Cl-modified H-Si(111) (originally one H on each top Si, 0.9 Cl/nm² in place of H), recoil ejection of Cl from the surface, kick along the outward normal to the Cl atom, which has 1 Cl-Si bond to the surface and is outermost, 1.15 nm² cell at 0 K | PBEsol on r2SCAN geometries (remark: the same calculation in r2SCAN missed its lab check on differences between elements' cohesive energies) | energy cost of removing a neutral chlorine atom with all atomic positions fixed 4.43 eV